- UO$_{2}$Cl$_{2}$ (space group Pnma), $\mathrm{Vac_{O}}$ defect, site 4c at 0.3 0.25 0.94: r2SCAN with HSE06 band edges (remark: further charges may be stable) unpaired-electron count n$_{unp}$ at a net charge of +2 0.00, unpaired-electron count n$_{unp}$ at a net charge of +1 1, unpaired-electron count n$_{unp}$ at a net charge of 0 2
- chalcopyrite ZnSnN$_{2}$, $\mathrm{Vac_{Zn}}$ defect, in equilibrium with the phases into which the crystal would decompose: r2SCAN with HSE06 band edges (remark: further charges may be stable) defect formation energy E^f for a mid-gap Fermi level 4.58 eV
- Mg$_{2}$ZnIn(0 0 1) surface (space group P4/mmm), outermost layer a half layer of In, subsurface Mg: r2SCAN isotropic surface stress f (tensile positive) 0.3 N/m
- NaBr·2H$_{2}$O (space group P2$_{1}$/c), electron trapped by its own lattice distortion: r2SCAN+rVV10 (remark: no self-trapped carrier was found) E$_{ST}$ 0.00 eV
- LaPS (space group Pnma), (001) surface, ending in S over S and La, from the bulk band edges: r2SCAN conduction band minimum below the vacuum level 4.61 eV
- C$_{6}$H$_{6}$NNaO$_{3}$S (space group P2$_{1}$/c), $\mathrm{F_{O}}$ defect, site 4e at 0.09 0.24 0.46: r2SCAN+rVV10 with HSE06 band edges (0/-) thermodynamic transition level above the valence band edge 2.72 eV, (0/-) thermodynamic transition level below the conduction band edge 1.41 eV
- CsCl-type RhZn, neutral $\mathrm{Vac_{Rh}}$ defect, Rh-rich: r2SCAN E$_{form}$ 1.14 eV
- Er$_{2}$NiAs$_{2}$(0001) surface (space group P6$_{3}$/mmc), outermost layer NiAs, subsurface Er: r2SCAN electron work function 5.31 eV
- Al2O3 (space group R-3c), Au migration by the interstitial mechanism, corundum, charge -1: HSE06 (remark: In r2SCAN a form with the displaced host atom further from the guest, or the host further rearranged, lies up to 0.1 eV below the lowest compact form) migration barrier for 3D diffusion 1.14 eV
- Rb$_{2}$WO$_{4}$ (space group C2/m), $\mathrm{Cl_{O}}$ defect, site 8j at 0.14 0.27 0.08: r2SCAN with HSE06 band edges (remark: further charges may be stable) (+/0) thermodynamic transition level above the valence band edge 4.14 eV, (+/0) thermodynamic transition level below the conduction band edge 2.03 eV, (0/-) thermodynamic transition level above the valence band edge 5.10 eV, (0/-) thermodynamic transition level below the conduction band edge 1.07 eV
- monoclinic HfO$_{2}$ (space group P2$_{1}$/c), $\mathrm{In_{Hf}}$-$\mathrm{Ba_{Hf}}$ pair: HSE06 (remark: the host may rearrange around Ba_Hf–In_Hf(0); the host may rearrange around Ba_Hf(+1); a lower state of Ba_Hf(+1) may be missing; the host may rearrange around In_Hf(+1)) E$_{b}$ (> 0 is attractive) for Fermi level at the host's own trapped hole's level 0.31 eV
- cubic TbNi4Au (space group F-43m, cubic), (111) slab, top layer 3 Ni, then Au and, on the other side, top layer Tb, then Ni: r2SCAN surface energy γ̄ (mean of top and bottom surfaces) 1.84 J m⁻², isotropic part of the mean tensile surface stress 1.6 N/m
- tetragonal LaVO4 (space group I41/amd), N on O's site: r2SCAN with HSE06 band edges zero-phonon line for hole capture in charge state -1 2.30 eV, Franck–Condon relaxation energy on hole trapping by the -1 charge state 0.92 eV, mean phonon energy of the q → q + 1 hole-capture transition with q = -1 70 meV, lower bound on the Huang–Rhys factor S for hole capture in charge state -1 13.2, classical nonradiative hole-trapping barrier (defect charge -1 before capture) 0.52 eV, peak emission energy E$_{em}$ for hole capture at charge -1 (if radiative) 1.38 eV
- Sb2TeSe2 (space group R-3m): r2SCAN+rVV10 energy cost of exfoliation per unit area (ΔE$_{exf}$) 19.8 meV/Å², E$_{exf}$ per atom 58 meV per atom, monolayer E$_{vac}$ − E$_{VBM}$ 5.63 eV
- Cu$_{3}$Si(1 1 1) surface (space group Pm$\bar{3}$m), outermost layer Cu$_{3}$Si, subsurface Cu$_{3}$Si: r2SCAN electron work function 4.93 eV
- SrBi$_{2}$O$_{4}$ (space group C2/m), $\mathrm{Vac_{O}}$ defect, site 4i at 0.33 0 0.58: HSE06 (remark: further charges may be stable) zero-phonon line for hole capture in charge state +1 2.24 eV, Franck–Condon relaxation energy on hole trapping by the +1 charge state 1.80 eV, mean phonon energy of the q → q + 1 hole-capture transition with q = +1 27 meV, lower bound on the Huang–Rhys factor S for hole capture in charge state +1 68.0, classical nonradiative hole-trapping barrier (defect charge +1 before capture) 0.03 eV
- YAuS$_{2}$ (space group R$\bar{3}$m), $\mathrm{Y_{i}}$ defect, in the growth that favours it most: r2SCAN+rVV10 with HSE06 band edges (remark: further charges may be stable) formation energy in the +3 charge state with the Fermi level at the valence band maximum 0.15 eV, formation energy in the +2 charge state with the Fermi level at the valence band maximum 1.10 eV, formation energy in the +1 charge state with the Fermi level at the valence band maximum 1.85 eV
- TiGeTe$_{6}$ (space group C2/m), $\mathrm{Se_{Te}}$ defect, site 4i at 0.37 0 0.54, in the growth that favours it most: r2SCAN+rVV10 with HSE06 band edges defect formation energy E^f for a mid-gap Fermi level 0.29 eV
- Mg$_{6}$TiO$_{8}$ (space group Fm$\bar{3}$m), $\mathrm{Al_{Ti}}$ defect: r2SCAN with HSE06 band edges (remark: further charges may be stable) luminescence band width at room temperature for capture of an electron by the defect with charge 0 0.78 eV
- lithium niobate-type MgTiO$_{3}$, $\mathrm{O_{i}}$ defect, in the growth that favours it most: r2SCAN with HSE06 band edges (remark: further charges may be stable) defect formation energy E^f for a mid-gap Fermi level 3.45 eV
- Ti$_{2}$FePtSb$_{2}$ (space group I$\bar{4}$2d), $\mathrm{Vac_{Fe}}$ defect, in the growth that favours it most: r2SCAN with HSE06 band edges formation energy in the +2 charge state with the Fermi level at the valence band maximum -0.34 eV
- MgSi2B12 (space group Pnma), In on Si's site, site 4c at 0.08 0.25 0.87: r2SCAN with HSE06 band edges (remark: further charges may be stable) zero-phonon line for hole capture in charge state -1 1.49 eV, Franck–Condon relaxation energy on hole trapping by the -1 charge state 0.28 eV, mean phonon energy of the q → q + 1 hole-capture transition with q = -1 69 meV, lower bound on the Huang–Rhys factor S for hole capture in charge state -1 4.1, classical nonradiative hole-trapping barrier (defect charge -1 before capture) 1.29 eV, peak emission energy E$_{em}$ for hole capture at charge -1 (if radiative) 1.20 eV
- Ba$_{6}$Os$_{2}$ON$_{6}$(10$\bar{1}$1) surface (space group R$\bar{3}$), outermost layer N, subsurface Ba and OsN: r2SCAN E$_{surf}$ 0.62 J m⁻²
- Ge, Mn migration by the interstitial mechanism, diamond-cubic, charge +2, unpaired electrons: 5: r2SCAN activation energy for 3D migration 0.50 eV